First-principles data

## Li2MgGa (space group Fm-3m)
r2SCAN results
ΔEf: -0.2 eV atom⁻¹

## Rh2IrO6 (space group P21/c)
r2SCAN results
density: 8.72 g cm⁻³
energy relative to the most stable decomposition products: 11 meV atom⁻¹
cohesive energy of the solid: 4.86 eV atom⁻¹
total density of states (TDOS) at EF: 0.48 per eV per atom

## Cu2NiTiO4 (space group P2/m)
r²SCAN+U results
net spin moment: 0.0 Bohr magnetons per atom

## Na4PtCrSe4 (space group P21)
PBE results
maximum local moment m_max: 3.34 μB
saturation magnetisation μ_0M_s: 0.00 T
FM stabilisation energy against the most favourable competing order: -15 meV per magnetic atom

## Li3RhSi (space group R-3m)
r²SCAN+rVV10 results
net spin moment: 0.0 Bohr magnetons per atom

## YFe2O4 (space group P2/m)
r²SCAN+U results
ΔEf: -2.4 eV atom⁻¹

## KOs2O6 (space group C2/m)
PBE results
calculated Eg^dir: 0.13 eV

## ordered NaTa0.5Nb0.5O3 (space group P21)
r2SCAN results
volume per atom: 12 Å3/atom

## K2LiYBi2 (space group P-4m2)
r²SCAN+rVV10 results
ΔEf: -0.8 eV atom⁻¹

## yttrium sesquitelluride (space group Fddd)
r²SCAN+rVV10 results
density: 5.38 g cm⁻³
energy relative to the most stable decomposition products: -86 meV atom⁻¹
cohesive energy of the solid: 4.92 eV atom⁻¹

## CrS (space group C2/c)
r2SCAN results
density: 4.18 g cm⁻³
energy relative to the most stable decomposition products: 18 meV atom⁻¹
cohesive energy of the solid: 4.10 eV atom⁻¹
measured: density 4.14 g/cm³ (monoclinic); CrS (phase not stated): cohesive energy 824 kJ/mol (heats of formation)

## Re5Os2B4 (space group R-3m)
r2SCAN results
modulus of rigidity (G): 165 GPa
tensile modulus: 430 GPa

## Tb2RuS4 (space group Pbam)
r2SCAN results
ΔEf: -1.7 eV atom⁻¹

## Li3(CN2)(OCN) (space group P3m1)
r2SCAN results
volume per atom: 11 Å3/atom

## CsGeSbS4 (space group P21)
PBE results
density: 3.43 g cm⁻³
energy relative to the most stable decomposition products: -1 meV atom⁻¹
cohesive energy of the solid: 3.39 eV atom⁻¹

## CsTl4Br5 (space group C2/m)
PBE results
net spin moment: 0.0 Bohr magnetons per atom

## K3ZrBBr10 (space group R3c)
r2SCAN results
ΔEf: -1.5 eV atom⁻¹

## BC2P (space group I-42d)
r2SCAN results
calculated energy band gap: 1.8 eV

## norsethite barium magnesium carbonate (space group R-3m)
HSE06 results
calculated energy band gap: 6.1 eV

## YReB2 (space group Pnma)
r2SCAN results
contribution of boron p states to the DOS at the Fermi energy: 0.024 per eV per atom of any kind

## FeSiO2(OH)2 (space group Pm)
r²SCAN+U results
maximum local moment m_max: 3.40 μB
saturation magnetisation μ_0M_s: 0.00 T
FM stabilisation energy against the most favourable competing order: -39 meV per magnetic atom

## ordered Fe2Te0.5Se2.5 (space group P1)
r2SCAN results
maximum local moment m_max: 3.40 μB
saturation magnetisation μ_0M_s: 0.00 T

## W2Ni3Si Laves phase
r2SCAN results
density: 13.17 g cm⁻³
cohesive energy of the solid: 6.06 eV atom⁻¹
total density of states (TDOS) at EF: 0.66 per eV per atom

## RbCo2TeO6 (space group C2)
r²SCAN+rVV10 results
net spin moment: 0.0 Bohr magnetons per atom